Calculations on a N substitutional on O adjacent to a Si substitutional on Hf in ordered Hf₀.₅Zr₀.₅O₂ [Pc, #7] (polar orthorhombic phase, Hf and Zr in alternate (001) planes, charge +2, spin 1/2, on the O site with 2 Hf and 2 Zr at a mean 2.19 Å, about C1 symmetry, nucleus: O with 1 Si at 1.64 Å, 1 Hf at 2.16 Å and 1 Zr at 2.41 Å, 2.54 Å from the atom with the most spin) with HSE06 yield an integrated p spin density inside the atomic PAW sphere of 0.013 electrons.
Calculations on a Pb substitutional on Si in beta-N₄Si₃ (charge -1, spin 1/2, about Cs symmetry, nucleus: N with 2 Si at 1.65 to 1.66 Å and 1 Pb at 2.15 Å, 2.15 Å from the atom with the most spin, mean of 2 alike) with HSE06 (remark: this charge is never the stable one) yield an integrated p spin density inside the atomic PAW sphere of 0.124 electrons.
Calculations on a Mg substitutional on Al adjacent to H in an interstitial position in θ-Al₂O₃ (charge -1, spin 1/2, on the Al site with 6 O at a mean 1.93 Å, about C1 symmetry, nucleus: O with 3 Al at 1.79 to 1.95 Å and 1 Mg at 2.07 Å, 2.3 Å from the atom with the most spin) with HSE06 (remark: this charge is never the stable one) yield an integrated p spin density inside the atomic PAW sphere of 0.024 electrons.
With HSE06, we obtain for Hf on Si's site next to N on O's site in α-quartz SiO2 [P3221] (charge +2, spin 1/2, about C1 symmetry, nucleus: N with 1 O at 1.32 Å, 1 Si at 1.80 Å and 1 Hf at 2.15 Å, part of the defect and with the most spin) an integrated p spin density inside the atomic PAW sphere of 0.396 electrons.